Calculated properties

[DFT-PBE] Pb3Se4Sn in #221 (remark: doubtful: it includes the strain energy of another functional's geometry): ΔE_mix vs. Fm-3m PbSe and Fm-3m SnSe = 5.005 meV atom⁻¹